Compound  Symmetry  System  Method  Remark  Result
β-Si3N4(0001) with 6.0 OH and 6.0 NH per nm²  -  band of the antisymmetric Si-N stretch of NH bonded to two Si (mixed with the bend of OH bonded to Si; one mode per cell) at the reacting site after the step O-H* + HfCl4 → O-HfCl3* + HCl, 1.5 nm² cell  r²SCAN+rVV10  not checked against measurements; the product may have lower forms  infrared intensity (per cell, field normal to the surface) 5.0 km/mol
HfO4Zr  Pc, monoclinic  Zr-site Y complexed with a missing O atom, polar orthorhombic phase, Hf and Zr in alternate (001) planes, charge 0, spin 1/2, on the O site with 1 Hf and 2 Zr at a mean 2.11 Å, about C1 symmetry, nucleus: Y with 7 O at 2.20 to 3.00 Å, part of the defect, 3.82 Å from the atom with the most spin  HSE  the isotropic part lacks core polarization  principal ⁸⁹Y hyperfine value (smallest in size) -64.8 MHz; principal ⁸⁹Y hyperfine value (middle in size) -65.3 MHz; principal ⁸⁹Y hyperfine value (largest in size) -83.3 MHz
bixbyite In2O3  -  In-site Al complexed with In-site Ga, charge +1, spin 1/2, on the In site with 6 O at a mean 2.18 Å and the In site with 6 O at a mean 2.19 Å, about C1 symmetry, nucleus: Ga with 5 O at 1.91 to 2.06 Å, part of the defect, 2.71 Å from the atom with the most spin  HSE  the isotropic part lacks core polarization  principal ⁶⁹Ga hyperfine value (smallest in size) -44.9 MHz; principal ⁶⁹Ga hyperfine value (middle in size) -45.4 MHz; principal ⁶⁹Ga hyperfine value (largest in size) -48.6 MHz
Hf replacing Si near the interface of HfO2 on Si(001)  -  0.4 Å into the amorphous HfO2 from interface 2, the lower (001) face of Si against HfO2, at a site bonded to 2 O + 2 Si, Fermi level at the VBM of Si, against hcp Hf and Si  r²SCAN  one site in one model; includes a wider rearrangement of the stack; not converged with the cell's size; not checked against measurements  formation energy (charge +2) -0.60 eV
the aqueous cleavage of the Ge-Ge bond of Ge(GeH3)(OH)2-GeH3 (a cluster model of germanium) by HF2⁻  -  3 further explicit waters, etchant at 1 mol/L, associative path  ωB97M-V/C-PCM//B3LYP-D4  this method missed its lab check; ωB97M-V's barriers for Ge and SiGe are far above those from measured etch rates  Gibbs energy barrier at 25 °C (largest rise from the reactants or any minimum reached first) 108.3 kJ/mol; log10 of the Eyring rate per bond in s⁻¹ (25 °C, 1 mol/L of etchant) -6.2
NH3 adsorbed on the (211) face of rhodium after preadsorption of 1.7 C5H4CH3 groups per nm²  -  supercell area of 1.78 nm²  optB88-vdW//rev-vdW-DF2  the same calculation in rev-vdW-DF2 missed its lab check on clean surfaces; the layer has a lower arrangement that the search missed  adsorption energy (negative if bound) -0.98 eV
hexagonal B2Ta  P6/mmm, hexagonal  Ta-site Au  r²SCAN  -  Bader charge of Au -0.17 e; magnetic moment of Au 0 μB; relaxation volume 6.0 Å³; shortest Au-B distance 2.23 Å; shortest Au-Ta distance 2.67 Å
oxidation of the Ge–Si bond in Ge(OH)3-SiH3 (a cluster model of SiGe) by aqueous H2O2 in the presence of NH3  -  stepwise oxidation by 1 molar preassociated etchant with 3 added explicit waters  ωB97M-V/SMD//B3LYP-D4  this method missed its lab check; no saddle was found, so a constrained structure stands in for it  electronic energy of the second transition state relative to the separated reactants (Ge-Si breaks) -43.3 kJ/mol
atomic H adsorbed on Ru(10-15) precovered with 2.4 PhEt per nm²  -  1.69 nm² cell, PhEt: ethylbenzene  rev-vdW-DF2  this method missed its lab check on clean surfaces  formation energy (against H2(g)) -0.67 eV
HfO2/SiO2 bilayer on (001)-oriented Si0.75Ge0.25 epitaxially strained to the Si lattice  -  Si atom (bonded to 1 S at 2.11 Å, 2 Ge at 2.34 Å and 1 Si at 2.42 Å; bonded to the added S; 0.9 Å into the Si0.75Ge0.25 from the Si0.75Ge0.25/SiO2 interface at the channel's lower face) at a Si dangling bond (backed by two Ge and one Si) with added S (charge -1; 0.2 Å into the Si0.75Ge0.25 from the Si0.75Ge0.25/SiO2 interface at the channel's lower face) in a stack  PBEsol ΔSCF on HSE06 geometries  atoms' shifts narrowly missed their lab check; one small model of the interface; the alloy is an ordered stand-in; the frozen core made Si's shifts 12% too large in test molecules  core-level Si 2p binding-energy shift (relative to the mean line inside the Si0.75Ge0.25 without the defect) 0.31 eV; initial-state part of the Si 2p shift (relative to the mean line inside the Si0.75Ge0.25 without the defect) 0.17 eV; final-state (screening) part of the Si 2p shift (relative to the mean line inside the Si0.75Ge0.25 without the defect) 0.14 eV
Ni(iPr-dad)2 adsorbed on Al-terminated NiAl(100)  -  iPr-dad: 1,4-diisopropyl-1,4-diazabutadiene  r²SCAN+rVV10//rev-vdW-DF2  the same calculation in rev-vdW-DF2 missed its lab check  adsorption energy (negative if bound) -3.55 eV; formation energy (against Ni(s), CH4(g), NH3(g) and H2(g)) 14.33 eV
adsorbed RuCl2(CO)3 splitting into adsorbed RuCl2(CO)2 and adsorbed CO on the Al-terminated (100) facet of RuAl, precovered with 5.6 CH3 nm⁻²  -  supercell area of 1.07 nm²  RPBE//rev-vdW-DF2  the layer rearranges into a higher form than its reference, and a lower one may exist; any barrier to entering the layer is left out  energy of the transition state relative to the gas-phase reactant 0.70 eV
H in place of one Si atom 1.5 Å below the Si-terminated IrSi(011) surface  -  axes b < a < c, H sits at the side of the vacancy, whose formation is included  BEEF-vdW on rescaled rev-vdW-DF2 geometries  the same calculation in rev-vdW-DF2 missed its lab check on pure metals  substitution energy (H taken from gaseous ½ H2, Si returned to solid Si) 2.57 eV
(2×1)-O on Mo(110), 0.5 ML, threefold hollow adsorption  -  band of the rock of CH3 bonded to N (the highest in wavenumber of 4 such; one mode per cell) at the reacting site after the step SiMe3(NMe2) → SiMe3* + NMe2*, 1.1 nm² surface cell  r²SCAN+rVV10  not checked against measurements; the product may have lower forms  infrared intensity (per cell, field normal to the surface) 2.1 km/mol
alpha-Al2O3  R-3c  interstitial Co, charge 0, spin 1/2, about C1 symmetry, nucleus: Al with 6 O at 1.89 to 1.95 Å, 2.31 Å from the atom with the most spin  HSE  this charge is never the stable one; the isotropic part lacks core polarization  principal ²⁷Al hyperfine value (smallest in size) -11.1 MHz; principal ²⁷Al hyperfine value (middle in size) -14.8 MHz; principal ²⁷Al hyperfine value (largest in size) -14.9 MHz
rearranged form of bare monoclinic HfO2(001), then modified (added HCl: 0.9 per nm²)  -  recoil ejection of H from the surface, outward normal impulse on an outermost hydrogen atom bound to 1 surface oxygen atom, recoil energy 5.566 eV, one trajectory in a 1.06 nm² simulation cell at 0 K  r²SCAN molecular dynamics  -  greatest force pulling the H back 6.04 eV/Å; rise of the H at the greatest force 0.35 Å; angle of its flight from the normal (as the H comes clear) 13 degrees; kinetic energy of its lateral motion (as the H comes clear) 0.01 eV; kinetic energy of the slab (as the H comes clear) 0.04 eV; largest displacement in the slab (as the H comes clear) 0.16 Å
MoF6 adsorbed on Si-terminated tetragonal MoSi2(112) precovered with 6.5 CH3 per nm²  -  1.24 nm² cell  r²SCAN+rVV10//rev-vdW-DF2  the same calculation in rev-vdW-DF2 missed its lab check on clean surfaces; the surface itself rearranges; the layer rearranges into a higher form than its reference, and a lower one may exist; the layer has a lower arrangement that the search missed; may include a further rebuilding of the surface  adsorption energy (negative if bound) -1.44 eV
gaseous Cr(C6H6)(CO)2  -  name: (benzene)dicarbonylchromium  binary-encounter-Bethe (BEB) theory on Hartree-Fock orbitals with an ωB97M-V threshold  not checked against measurements; a ground state's spin is unsure  electron-impact ionization rate coefficient (Maxwellian electrons, kT = 2 eV) 1.4e-15 m³/s; electron-impact ionization rate coefficient (Maxwellian electrons, kT = 3 eV) 6.4e-15 m³/s; electron-impact ionization rate coefficient (Maxwellian electrons, kT = 5 eV) 3e-14 m³/s; electron-impact ionization rate coefficient (Maxwellian electrons, kT = 10 eV) 1.4e-13 m³/s
NiSi2  -  loosely packed step along the [11-2] direction on the (111) facet, CaF2 structure type, without reconstruction, one-layer-tall step  r²SCAN+rVV10 on rescaled PBEsol geometries  not checked against measurements; not resolved from the numerical error  step-step repulsion coefficient A (in an energy per length of A/w² for terraces of width w) 268 meV Å
O(2×1)/W(110) with threefold-hollow adsorption at θ_O = 0.5  -  Ru atom (in O2Ru; bonded to 2 O, and to 3 W of the surface) of reacted RuO4 (split into O2Ru (on W) and 2 × O (on W)), surface coverage 0.88 nm⁻²  r²SCAN+rVV10  other products may be lower  shortest bond length Ru-O 1.96 Å; longest bond length Ru-O 2.12 Å; shortest bond length Ru-W (to the surface) 2.36 Å; longest bond length Ru-W (to the surface) 2.59 Å; height above the adsorbate-free surface's top heavy atom 0.6 Å
ZrSSe stacked AbC AcB on a SnS2 layer, its Se side down and S side up (Se-Zr-S)  -  site order bottom to top, uppercase = anion, coherently strained layers  r²SCAN+rVV10  not checked against measurements  valence band maximum relative to the vacuum above (at Γ) -6.116 eV; share of the valence band maximum on layer 1 from the bottom 0.00 %; share of the valence band maximum on layer 2 from the bottom 100 %; conduction band minimum relative to the vacuum above (at M) -5.268 eV; share of the conduction band minimum on layer 1 from the bottom 30 %; share of the conduction band minimum on layer 2 from the bottom 70 %
gas-phase reaction MoF5(OtBu) → MoF5 + OtBu  -  -  a collision-limit estimate on ωB97M-V//PBE0-D3(BJ)  not checked against measurements; unsure, as CCSD(T) disagrees  log10 of an upper bound on the high-pressure rate constant in s⁻¹ (400 °C) -0.4
indium zinc oxide (amorphous, 5 In per 1 Zn)  -  O atom (bonded to 4 In at 2.12 to 2.24 Å), quenched sample no. 5, free of defects  HSE06 on r²SCAN geometries  such values missed their lab check; a learned potential made the glass  quadrupole coupling C_Q of ¹⁷O 2.52 MHz
α-cristobalite SiO2(101) with 4.9 single silanols per nm²  -  band of the O-H stretch of weakly hydrogen-bonded OH bonded to Si (one mode per cell) at the reacting site before the step O-MoCl4* + H2O → O-MoCl3(OH)* + HCl (earlier: MoCl5 binds at O-H and loses Cl as HCl), 1.6 nm² cell  rev-vdW-DF2  -  mean length of the stretching bonds 0.981 Å